Simulation summary

aqueous-phase reaction in which HO₂⁻ oxidizes the Ge-Ge bond of the germanium model cluster Ge(GeH₃)F₂-GeH₃, 1 M etchant, +3 explicit H2O, multi-step oxidation; ωB97M-V/SMD//B3LYP-D4 (remark: this method missed its lab check); electronic energy of the reactant complex relative to the separated reactants: -39.7 kJ/mol; electronic energy of the intermediate relative to the separated reactants (adduct): -93.2 kJ/mol; electronic energy of the product complex relative to the separated reactants: -490.5 kJ/mol
aqueous-phase Al–O bond scission in the Al₂O₃ cluster model Al(OH)₂(H₂O)-OAl(OH)₂(H₂O) by HO₂⁻ without O–O cleavage in the anion, 3 extra explicit H2O, [etchant] = 1 M, incoming ligand coordinates to the metal first; ωB97M-V/SMD//B3LYP-D4 (remark: this method missed its lab check; includes the metal's uptake of water; the metal may hold too few waters; forms with a further bridge, which can be much lower, were left out); electronic energy of the reactant complex relative to the separated reactants: -146.5 kJ/mol; electronic energy of the first transition state relative to the separated reactants (Al-O forms): -105.1 kJ/mol; electronic energy of the first intermediate relative to the separated reactants (with the bond whole and a new group other than water on the metal): -103.6 kJ/mol; electronic energy of the second transition state relative to the separated reactants (2 H transfers): -98.7 kJ/mol; electronic energy of the second intermediate relative to the separated reactants (with the bond whole and a new group other than water on the metal): -125.9 kJ/mol; electronic energy of the third transition state relative to the separated reactants (3 H transfers): -87.7 kJ/mol
aqueous cleavage of the Si-C bond of Si(OH)3-CH2NH2 (a cluster model of a low-k film, as made or after a plasma) by F⁻, extra explicit waters: 3, etchant: 1 M, mechanism: associative; ωB97M-V/SMD//B3LYP-D4 (remark: this method missed its lab check); electronic energy of the reactant complex relative to the separated reactants: -74.9 kJ/mol; electronic energy of the first transition state relative to the separated reactants (Si-F forms): -11.9 kJ/mol; electronic energy of the intermediate relative to the separated reactants (adduct): -23.0 kJ/mol; electronic energy of the second transition state relative to the separated reactants (Si-C breaks and H transfer): 42.3 kJ/mol; electronic energy of the product complex relative to the separated reactants: -153.7 kJ/mol
aqueous reaction Si(OH)₃-NHSiH₃ + H₂F₃⁻ (Si–N scission, SiN_x cluster model), extra explicit waters: 3, etchant: 1 M, mechanism: associative; ωB97M-V/SMD//B3LYP-D4 (remark: this method missed its lab check); electronic energy of the reactant complex relative to the separated reactants: -56.1 kJ/mol; electronic energy of the first transition state relative to the separated reactants (Si-F forms): -28.7 kJ/mol; electronic energy of the intermediate relative to the separated reactants (adduct): -94.9 kJ/mol; electronic energy of the second transition state relative to the separated reactants (Si-N breaks): -86.9 kJ/mol; electronic energy of the product complex relative to the separated reactants: -123.5 kJ/mol
aqueous cleavage of the Si-O bond of Si(OH)3-OCH3 (a cluster model of deposited SiO2) by water, associative mechanism, in pure water, 3 extra water molecules treated explicitly; ωB97M-V/SMD//B3LYP-D4 (remark: this method missed its lab check); electronic energy of the reactant complex relative to the separated reactants: -42.9 kJ/mol; electronic energy of the first transition state relative to the separated reactants (Si-O forms): 2.7 kJ/mol; electronic energy of the first intermediate relative to the separated reactants (adduct): 0.4 kJ/mol; electronic energy of the second transition state relative to the separated reactants (3 H transfers): 31.7 kJ/mol; electronic energy of the second intermediate relative to the separated reactants (adduct): -9.9 kJ/mol; electronic energy of the third transition state relative to the separated reactants (Si-O breaks): -0.2 kJ/mol
aqueous cleavage of the Si-O bond of Si(CH2Cl)(OH)2-OSiH3 (a cluster model of a low-k film or a silane's monolayer) by acid hydrolysis with H3O⁺, extra explicit waters: 3, etchant: 1 M, mechanism: associative; ωB97M-V/SMD//B3LYP-D4 (remark: this method missed its lab check; probably too high, as the hydronium must stay beside the bond); electronic energy of the reactant complex relative to the separated reactants: -39.6 kJ/mol; electronic energy of the first transition state relative to the separated reactants (Si-O forms and H transfer): 20.3 kJ/mol; electronic energy of the intermediate relative to the separated reactants (adduct): 16.9 kJ/mol; electronic energy of the second transition state relative to the separated reactants (Si-O breaks and H transfer): 26.7 kJ/mol; electronic energy of the product complex relative to the separated reactants: -15.4 kJ/mol
aqueous cleavage of the Si-H bond of Si(OSiH3)(SiH3)2-H (a cluster model of silicon's native oxide) by F⁻, extra explicit waters: 3, etchant: 1 M, mechanism: associative; ωB97M-V/SMD//B3LYP-D4 (remark: this method missed its lab check); electronic energy of the reactant complex relative to the separated reactants: -42.3 kJ/mol; electronic energy of the intermediate relative to the separated reactants (adduct): -43.4 kJ/mol; electronic energy of the second transition state relative to the separated reactants (Si-H breaks and H transfer): 29.5 kJ/mol; electronic energy of the product complex relative to the separated reactants: -98.0 kJ/mol
aqueous reaction of water with the SiCN model cluster Si(NH₂)₃-CH₂SiH₃ that breaks the Si–C bond, associative mechanism, in pure water, 3 extra water molecules treated explicitly; ωB97M-V/SMD//B3LYP-D4 (remark: this method missed its lab check); electronic energy of the reactant complex relative to the separated reactants: -42.3 kJ/mol; electronic energy of the first transition state relative to the separated reactants (Si-O forms): 25.8 kJ/mol; electronic energy of the first intermediate relative to the separated reactants (adduct): -67.3 kJ/mol; electronic energy of the second transition state relative to the separated reactants (Si-O forms and 2 H transfers): 8.3 kJ/mol; electronic energy of the second intermediate relative to the separated reactants (adduct): -63.6 kJ/mol; electronic energy of the third transition state relative to the separated reactants (Si-C breaks and H transfer): 41.8 kJ/mol
oxidative attack of HO₂⁻ on the Si–Si bond of the Si(OH)₃–SiH₃ cluster model of Si in water, no additional explicit water molecules, 1 M etchant, stepwise oxidation; ωB97M-V/SMD//B3LYP-D4 (remark: this method missed its lab check; with so few waters the separated reactants lie too high, so the etchant seems too reactive); electronic energy of the reactant complex relative to the separated reactants: -76.9 kJ/mol; electronic energy of the first transition state relative to the separated reactants (Si-O forms and H transfer): -52.4 kJ/mol; electronic energy of the intermediate relative to the separated reactants (adduct): -84.9 kJ/mol; electronic energy of the second transition state relative to the separated reactants (Si-O forms, Si-Si breaks, O-O breaks and H transfer): -55.2 kJ/mol; electronic energy of the product complex relative to the separated reactants: -624.0 kJ/mol
the aqueous oxidation of the Si-Si bond of Si(SiH3)2(OH)-SiH3 (a cluster model of silicon) by Br2, 3 further explicit waters, etchant at 1 mol/L, one-step oxidation; ωB97M-V/SMD//B3LYP-D4 (remark: this method missed its lab check; a structure keeps a stray imaginary mode); electronic energy of the reactant complex relative to the separated reactants: -31.4 kJ/mol
oxidative attack by peroxyacetic acid on the Ge–H bond of GeF₃-H in aqueous medium, 1 M etchant, +3 explicit H2O, multi-step oxidation; ωB97M-V/SMD//B3LYP-D4 (remark: this method missed its lab check); electronic energy of the reactant complex relative to the separated reactants: -17.6 kJ/mol; electronic energy of the first intermediate relative to the separated reactants (adduct): -51.1 kJ/mol; electronic energy of the second transition state relative to the separated reactants (Ge-O forms): -28.4 kJ/mol; electronic energy of the second intermediate relative to the separated reactants (adduct): -45.8 kJ/mol; electronic energy of the product complex relative to the separated reactants: -463.3 kJ/mol
aqueous cleavage of the Si-N bond of Si(NH2)3-NHSiH3 (a cluster model of silicon nitride) by water (helped by acetic acid), extra explicit waters: 3, etchant: 1 M, mechanism: associative; ωB97M-V/SMD//B3LYP-D4 (remark: this method missed its lab check); electronic energy of the reactant complex relative to the separated reactants: -58.6 kJ/mol; electronic energy of the first transition state relative to the separated reactants (Si-O forms): -40.6 kJ/mol; electronic energy of the first intermediate relative to the separated reactants (adduct): -72.6 kJ/mol; electronic energy of the second transition state relative to the separated reactants (H transfer): -71.6 kJ/mol; electronic energy of the second intermediate relative to the separated reactants (adduct): -80.4 kJ/mol; electronic energy of the third transition state relative to the separated reactants (H transfer): -52.3 kJ/mol
Si-H bond cleavage in Si(GeH₃)₂F-H (SiGe cluster model) by aqueous HF, extra explicit waters: 3, etchant: 1 M, mechanism: associative; ωB97M-V/SMD//B3LYP-D4 (remark: this method missed its lab check); electronic energy of the reactant complex relative to the separated reactants: -26.1 kJ/mol; electronic energy of the first transition state relative to the separated reactants (Si-F forms and H transfer): -20.6 kJ/mol; electronic energy of the intermediate relative to the separated reactants (adduct): -29.5 kJ/mol; electronic energy of the second transition state relative to the separated reactants (Si-H breaks and H transfer): 22.7 kJ/mol; electronic energy of the product complex relative to the separated reactants: -89.4 kJ/mol
cleavage of the Hf–O bond by aqueous OH⁻ in the Hf(OH)₂F-OHf(OH)₃ cluster model of HfO₂, 3 additional explicit water molecules, 1 M etchant, hydrolysis; ωB97M-V/SMD//B3LYP-D4 (remark: this method missed its lab check; includes the metal's uptake of water; the metal may hold too few waters; forms with a further bridge, which can be much lower, were left out); electronic energy of the reactant complex relative to the separated reactants: -242.0 kJ/mol; electronic energy of the transition state relative to the separated reactants (Hf-O breaks): -188.4 kJ/mol; electronic energy of the product complex relative to the separated reactants: -188.7 kJ/mol
aqueous cleavage of the Si-O bond of Si-OH at a corner of the cage Si4O6, whose other corners bear H (a cluster model of SiO2) by HF with H3O⁺, 1 M pre-complexed etchant, +3 explicit H2O, associative route; ωB97M-V/SMD//B3LYP-D4 (remark: this method missed its lab check); electronic energy of the reactant complex relative to the separated reactants: -37.8 kJ/mol; electronic energy of the first transition state relative to the separated reactants (Si-F forms): -20.1 kJ/mol; electronic energy of the first intermediate relative to the separated reactants (adduct): -44.8 kJ/mol; electronic energy of the second transition state relative to the separated reactants (H transfer): -33.8 kJ/mol; electronic energy of the second intermediate relative to the separated reactants (adduct): -52.2 kJ/mol; electronic energy of the third transition state relative to the separated reactants (Si-O breaks): -38.7 kJ/mol
splitting of the Si–Si bond of the SiGe model cluster SiH(GeH₃)(SiH₃)-SiH₃ in water with HF₂⁻ as the etching species, extra explicit waters: 3, etchant: 1 M, mechanism: associative; ωB97M-V/SMD//B3LYP-D4 (remark: this method missed its lab check); electronic energy of the reactant complex relative to the separated reactants: -24.8 kJ/mol; electronic energy of the first transition state relative to the separated reactants (Si-F forms): 4.5 kJ/mol; electronic energy of the intermediate relative to the separated reactants (adduct): -1.7 kJ/mol; electronic energy of the second transition state relative to the separated reactants (Si-Si breaks and 2 H transfers): 79.7 kJ/mol; electronic energy of the product complex relative to the separated reactants: -105.2 kJ/mol
cleavage of the Si–O bond in Si(CH₃)(OH)₂-OSiH₃, a molecular model of low-k organosilicate glass, by the HF₂⁻ ion in water, extra explicit waters: 3, etchant: 1 M, mechanism: associative; ωB97M-V/SMD//B3LYP-D4 (remark: this method missed its lab check); electronic energy of the reactant complex relative to the separated reactants: -50.3 kJ/mol; electronic energy of the first transition state relative to the separated reactants (Si-F forms and H transfer): -6.0 kJ/mol; electronic energy of the intermediate relative to the separated reactants (adduct): -25.4 kJ/mol; electronic energy of the second transition state relative to the separated reactants (Si-O breaks and H transfer): -19.5 kJ/mol; electronic energy of the product complex relative to the separated reactants: -55.3 kJ/mol
cleavage of the Si–N bond of the silicon nitride cluster model Si(NH₂)₃-NHSiF₃ by HF in aqueous solution, extra explicit waters: 3, etchant: 1 M, mechanism: associative; ωB97M-V/SMD//B3LYP-D4 (remark: this method missed its lab check); electronic energy of the reactant complex relative to the separated reactants: -54.8 kJ/mol; electronic energy of the first transition state relative to the separated reactants (Si-F forms): -40.7 kJ/mol; electronic energy of the first intermediate relative to the separated reactants (adduct): -123.5 kJ/mol; electronic energy of the second transition state relative to the separated reactants (2 H transfers): -78.9 kJ/mol; electronic energy of the second intermediate relative to the separated reactants (adduct): -86.7 kJ/mol; electronic energy of the third transition state relative to the separated reactants (Si-O forms and H transfer): -43.7 kJ/mol
aqueous cleavage of the Si-H bond of SiH(SiH3)2-H (a cluster model of silicon) by water (helped by ethylenediamine), extra explicit waters: 3, etchant: 1 M, mechanism: associative; ωB97M-V/SMD//B3LYP-D4 (remark: this method missed its lab check); electronic energy of the reactant complex relative to the separated reactants: -24.3 kJ/mol; electronic energy of the first transition state relative to the separated reactants (Si-O forms): 10.4 kJ/mol; electronic energy of the intermediate relative to the separated reactants (adduct): 1.8 kJ/mol; electronic energy of the second transition state relative to the separated reactants (Si-H breaks and H transfer): 41.2 kJ/mol; electronic energy of the product complex relative to the separated reactants: -63.4 kJ/mol
the aqueous cleavage of the Si-H bond of Si(GeH3)(SiH3)(OH)-H (a cluster model of SiGe) by HF2⁻, 3 further explicit waters, etchant at 1 mol/L, associative path; ωB97M-V/SMD//B3LYP-D4 (remark: this method missed its lab check); electronic energy of the reactant complex relative to the separated reactants: -35.9 kJ/mol; electronic energy of the first transition state relative to the separated reactants (Si-F forms): -17.3 kJ/mol; electronic energy of the intermediate relative to the separated reactants (adduct): -27.9 kJ/mol; electronic energy of the second transition state relative to the separated reactants (Si-H breaks and H transfer): -1.5 kJ/mol; electronic energy of the product complex relative to the separated reactants: -101.0 kJ/mol
HF attack on a Ge(SiH₃)(OH)₂-SiH₃ cluster representing SiGe with Ge–Si bond rupture in aqueous medium, extra explicit waters: 3, etchant: 1 M, mechanism: associative; ωB97M-V/SMD//B3LYP-D4 (remark: this method missed its lab check); electronic energy of the reactant complex relative to the separated reactants: -41.4 kJ/mol; electronic energy of the first transition state relative to the separated reactants (Ge-F forms and 2 H transfers): -1.9 kJ/mol; electronic energy of the first intermediate relative to the separated reactants (adduct): -7.0 kJ/mol; electronic energy of the second transition state relative to the separated reactants (Ge-Si breaks): 92.0 kJ/mol; electronic energy of the second intermediate relative to the separated reactants (with the bond broken and a new group on the center): 91.3 kJ/mol; electronic energy of the third transition state relative to the separated reactants (2 H transfers): 100.4 kJ/mol
the aqueous cleavage of the Ge-Si bond of Ge(GeH3)2(OH)-SiH3 (a cluster model of SiGe) by HF2⁻, 3 further explicit waters, etchant at 1 mol/L, direct path with no adduct; ωB97M-V/SMD//B3LYP-D4 (remark: this method missed its lab check); electronic energy of the reactant complex relative to the separated reactants: -39.0 kJ/mol; electronic energy of the first transition state relative to the separated reactants (Ge-F forms and Ge-Si breaks): 80.5 kJ/mol; electronic energy of the intermediate relative to the separated reactants (with the bond broken and a new group on the center): 74.2 kJ/mol; electronic energy of the second transition state relative to the separated reactants (H transfer): 88.8 kJ/mol; electronic energy of the product complex relative to the separated reactants: -57.5 kJ/mol
wet-etch step in which aqueous OH⁻ breaks the Ge-H bond of SiGe (modeled as the cluster Ge(SiH₃)₃-H), 3 extra explicit H2O, [etchant] = 1 M, direct route, no adduct; ωB97M-V/SMD//B3LYP-D4 (remark: this method missed its lab check); electronic energy of the reactant complex relative to the separated reactants: -22.8 kJ/mol; electronic energy of the transition state relative to the separated reactants (2 Ge-O bonds form, Ge-H breaks and H transfer): 81.2 kJ/mol; electronic energy of the product complex relative to the separated reactants: -2.7 kJ/mol
the aqueous cleavage of the Si-N bond of SiF3-N(SiH3)2 (a cluster model of silicon nitride) by HO2⁻ (keeping its O-O bond), 3 further explicit waters, etchant at 1 mol/L, associative path; ωB97M-V/SMD//B3LYP-D4 (remark: this method missed its lab check); electronic energy of the reactant complex relative to the separated reactants: -29.8 kJ/mol; electronic energy of the first intermediate relative to the separated reactants (adduct): -135.6 kJ/mol; electronic energy of the second transition state relative to the separated reactants (Si-O forms): -104.2 kJ/mol; electronic energy of the second intermediate relative to the separated reactants (adduct): -115.5 kJ/mol; electronic energy of the third transition state relative to the separated reactants (4 H transfers): -70.8 kJ/mol; electronic energy of the third intermediate relative to the separated reactants (adduct): -129.5 kJ/mol
aqueous oxidation of the Si-Si bond of Si(OH)3-SiH2BH3⁻ (a cluster model of boron-doped silicon) by peracetic acid, concerted oxidation with 3 additional explicit waters, etchant concentration 1 mol L⁻¹; ωB97M-V/SMD//B3LYP-D4 (remark: this method missed its lab check); electronic energy of the reactant complex relative to the separated reactants: -51.7 kJ/mol; electronic energy of the transition state relative to the separated reactants (2 Si-O bonds form, Si-Si breaks, O-O breaks and 2 H transfers): 32.9 kJ/mol; electronic energy of the product complex relative to the separated reactants: -612.2 kJ/mol
aqueous Ge-H hydrolysis of the SiGe model cluster GeH(SiH₃)₂-H by H2O, direct pathway with no adduct intermediate, in pure water, 3 extra water molecules treated explicitly; ωB97M-V/SMD//B3LYP-D4 (remark: this method missed its lab check); electronic energy of the reactant complex relative to the separated reactants: -19.3 kJ/mol; electronic energy of the transition state relative to the separated reactants (Ge-O forms, Ge-H breaks and 4 H transfers): 149.7 kJ/mol; electronic energy of the product complex relative to the separated reactants: 6.7 kJ/mol
H₂SO₄ attack on a Si(OH)F₂-OSiH₃ cluster representing SiO₂ with Si–O bond rupture in aqueous medium, 1 M pre-complexed etchant, +3 explicit H2O, associative route; ωB97M-V/SMD//B3LYP-D4 (remark: this method missed its lab check); electronic energy of the reactant complex relative to the separated reactants: -45.8 kJ/mol; electronic energy of the first transition state relative to the separated reactants (Si-O forms): -32.9 kJ/mol; electronic energy of the first intermediate relative to the separated reactants (adduct): -38.3 kJ/mol; electronic energy of the second transition state relative to the separated reactants (H transfer): 3.6 kJ/mol; electronic energy of the second intermediate relative to the separated reactants (adduct): -8.9 kJ/mol; electronic energy of the third transition state relative to the separated reactants (Si-O breaks): -0.5 kJ/mol
aqueous-phase reaction of OH⁻ with the hydrogen-terminated Si10 cage that cleaves the SiHF-Si bond at an edge site representing the (100) surface, extra explicit waters: 3, etchant: 1 M, mechanism: associative; ωB97M-V/SMD//B3LYP-D4 (remark: this method missed its lab check); electronic energy of the reactant complex relative to the separated reactants: -30.8 kJ/mol; electronic energy of the first transition state relative to the separated reactants (Si-O forms and 2 H transfers): -26.2 kJ/mol; electronic energy of the first intermediate relative to the separated reactants (adduct): -103.0 kJ/mol; electronic energy of the second intermediate relative to the separated reactants (with the bond broken and a new group on the center): -91.5 kJ/mol; electronic energy of the third transition state relative to the separated reactants (H transfer): -68.1 kJ/mol; electronic energy of the product complex relative to the separated reactants: -155.6 kJ/mol
the aqueous cleavage of the Si-O bond of SiF3-OSiH3 (a cluster model of SiO2) by NH3, 3 further explicit waters, etchant at 1 mol/L, associative path; ωB97M-V/SMD//B3LYP-D4 (remark: this method missed its lab check); electronic energy of the reactant complex relative to the separated reactants: -28.6 kJ/mol; electronic energy of the first intermediate relative to the separated reactants (adduct): -52.3 kJ/mol; electronic energy of the second transition state relative to the separated reactants (Si-N forms): -22.3 kJ/mol; electronic energy of the second intermediate relative to the separated reactants (adduct): -98.3 kJ/mol; electronic energy of the third transition state relative to the separated reactants (2 H transfers): -52.5 kJ/mol; electronic energy of the third intermediate relative to the separated reactants (adduct): -76.1 kJ/mol
the aqueous cleavage of the Si-C bond of Si(OH)3-CH2SiH3 (a cluster model of SiC or SiCO) by HF with H3O⁺, 3 further explicit waters, etchant at 1 mol/L, its parts already together, dissociative path; ωB97M-V/SMD//B3LYP-D4 (remark: this method missed its lab check); electronic energy of the reactant complex relative to the separated reactants: -43.8 kJ/mol; electronic energy of the first transition state relative to the separated reactants (H transfer): 86.6 kJ/mol; electronic energy of the first intermediate relative to the separated reactants (with the bond whole): 68.7 kJ/mol; electronic energy of the second intermediate relative to the separated reactants (with the bond broken and nothing in its place): 59.1 kJ/mol; electronic energy of the product complex relative to the separated reactants: -149.6 kJ/mol
aqueous oxidation of the Si-H bond of Si(OSiH3)3-H (a cluster model of silicon's native oxide) by peracetic acid, 1 M etchant, +3 explicit H2O, multi-step oxidation; ωB97M-V/SMD//B3LYP-D4 (remark: this method missed its lab check); electronic energy of the reactant complex relative to the separated reactants: -38.9 kJ/mol; electronic energy of the first transition state relative to the separated reactants (Si-O forms and H transfer): 9.4 kJ/mol; electronic energy of the intermediate relative to the separated reactants (adduct): 1.7 kJ/mol; electronic energy of the second transition state relative to the separated reactants (H-O forms, Si-H breaks, O-O breaks and H transfer): 39.3 kJ/mol; electronic energy of the product complex relative to the separated reactants: -503.3 kJ/mol
F⁻-induced scission of the Hf–O bond of HfF₃-OSi(OH)₃ (a model cluster for Hf silicate) in water, 3 extra explicit H2O, [etchant] = 1 M, incoming ligand coordinates to the metal first; ωB97M-V/SMD//B3LYP-D4 (remark: this method missed its lab check; includes the metal's uptake of water; the metal may hold too few waters; forms with a further bridge, which can be much lower, were left out); electronic energy of the reactant complex relative to the separated reactants: -184.8 kJ/mol; electronic energy of the first transition state relative to the separated reactants (Hf-F forms): -154.4 kJ/mol; electronic energy of the first intermediate relative to the separated reactants (with the bond whole and a new group other than water on the metal): -209.9 kJ/mol; electronic energy of the second transition state relative to the separated reactants (2 H transfers): -159.3 kJ/mol; electronic energy of the second intermediate relative to the separated reactants (with the bond whole and a new group other than water on the metal): -175.7 kJ/mol; electronic energy of the product complex relative to the separated reactants: -183.5 kJ/mol